Calculated properties

Al(C2H5)(CH3)2 + Zn(C2H5)2 → Al(C2H5)2(CH3) + Zn(C2H5)(CH3) (gas-phase ligand exchange) was studied in r2SCAN-D4 on a saddle from the learned potential OrbMol-v2 (remark: not checked against measurements; DFT didn't confirm this saddle), where its transition-state electronic energy relative to the separated reactants (singlet path) equals -65.0 kJ/mol. Within PW6B95-D3(BJ) on a saddle from the learned potential OrbMol-v2, the gas-phase insertion RuCl4 + SiF2 → Ru(SiClF2)Cl3 (remark: not checked against measurements; DFT didn't confirm this saddle; a ground state's spin is unsure) is found to have a transition-state electronic energy relative to the separated reactants (singlet path) of -15.6 kJ/mol. the ligand swap between (COD)PtH(CH3) and AlH3 in the gas phase, forming (COD)PtH2 + AlH2(CH3) (cod: 1,5-cyclooctadiene) was studied in PW6B95-D3(BJ) on a saddle from the learned potential OrbMol-v2 (remark: not checked against measurements; DFT didn't confirm this saddle), where its transition-state electronic energy relative to the separated reactants (singlet path, step 2 of 2) equals -94.6 kJ/mol. Within PW6B95-D3(BJ) on a saddle from the learned potential OrbMol-v2, Co(tmeda)Cl2 + Cl → Co(CH3N(CH3)CH2CHN(CH3)CH3)Cl2 + HCl (gas-phase abstraction) (tmeda: tetramethylethylenediamine) (remark: not checked against measurements; DFT didn't confirm this saddle) is found to have a transition-state electronic energy relative to the separated reactants (triplet path) of -16.5 kJ/mol. Within PBE0-D3(BJ) on a saddle from the learned potential OrbMol-v2, the gas-phase ligand exchange TiCpCl3 + Zn(C2H5)2 → Ti(C2H5)CpCl2 + Zn(C2H5)Cl (remark: not checked against measurements; DFT didn't confirm this saddle) is found to have a transition-state electronic energy relative to the separated reactants (singlet path) of 25.5 kJ/mol. the gas-phase ligand exchange MoO2(C2H5)Cl + Zn(C2H5)2 → MoO2(C2H5)2 + Zn(C2H5)Cl was studied in PBE0-D3(BJ) on a saddle from the learned potential OrbMol-v2 (remark: not checked against measurements; DFT didn't confirm this saddle), where its transition-state electronic energy relative to the separated reactants (singlet path) equals -21.6 kJ/mol. Within ωB97M-V on a saddle from the learned potential OrbMol-v2, the gas-phase oxidative addition Ru(PhEt) + CH4 → RuH(PhEt)(CH3) (PhEt: ethylbenzene) (remark: not checked against measurements; DFT didn't confirm this saddle) is found to have a transition-state electronic energy relative to the separated reactants (singlet path, step 1 of 2) of 92.2 kJ/mol and a transition-state electronic energy relative to the separated reactants (singlet path, step 2 of 2) of 25.5 kJ/mol. Within PW6B95-D3(BJ) on a saddle from the learned potential OrbMol-v2, the gas-phase ligand exchange Ni(Me-amd)2 + BH3 → NiH(Me-amd) + BH2N(C(CH3)(NCH3))(CH3) (Me-amd: N,N'-dimethylacetamidinate) (remark: not checked against measurements; DFT didn't confirm this saddle) is found to have a transition-state electronic energy relative to the separated reactants (triplet path, step 2 of 2) of -67.4 kJ/mol.